Calculated properties

harmonic transition-state theory on rev-vdW-DF2 predicts that the reaction SiH2F2* → SiHF2* + H* on Mo(110) (remark: this method missed its lab check on barriers; it probably has a faster way to split) has a log10 of the forward rate constant in s⁻¹ (200 °C) of 12.9, a log10 of the forward rate constant in s⁻¹ (300 °C) of 12.9, a log10 of the forward rate constant in s⁻¹ (400 °C) of 12.9, a log10 of the backward rate constant in s⁻¹ (300 °C, per site at unit coverages) of 10.4 and a log10 of the reaction probability per collision from the gas (300 °C) of 0.0.
harmonic transition-state theory on r²SCAN+rVV10//rev-vdW-DF2 gives the reaction Ru(chd)(CO)3* + O* → Ru(cyclo[CH2CHCHCHCHCH])(CO)3* + OH* on Ru(0001) precovered with 7.5 O per nm² (1.59 nm² cell, chd: 1,3-cyclohexadiene) (remark: the same calculation in rev-vdW-DF2 missed its lab check on clean surfaces' barriers; may be too fast, as any rise to the separated fragments isn't counted) a log10 of the forward rate constant in s⁻¹ (200 °C, per site at unit coverages) of -0.9, a log10 of the forward rate constant in s⁻¹ (300 °C, per site at unit coverages) of 1.7 and a log10 of the forward rate constant in s⁻¹ (400 °C, per site at unit coverages) of 3.5.